Calculations on the reaction Ru(EtCp)2 → C14H17Ru* + H* (by C-H scission; Ru(EtCp)2 = bis(ethylcyclopentadienyl)ruthenium) at a full inhibitor layer of acetic acid (bound by AcOH + OH* → C2H3O2* + H2O; 5.7 per nm²) on wurtzite CoO(0001) with 5.7 bridging OH per nm² (a model of cobalt's native oxide) (1.40 nm² cell) with r2SCAN+rVV10 (remark: not checked against measurements; a higher saddle may lie on the way) yield an ETS relative to the separated reactants of 1.93 eV, an activation barrier from the adsorbed state of 2.58 eV and a ΔETS = ETS(with inhibitor) − ETS(without inhibitor), best site on each surface of 1.83 eV.
With CCSD(T)//ωB97X-D3(BJ), we obtain for the gas-phase dissociative electron attachment e⁻ + SbCl2(NMe2) → SbCl2⁻ + NMe2 (remark: not checked against measurements; a ground state's spin is unsure) a minimum energy thermochemically required for the reaction at 0 K of 0.59 eV.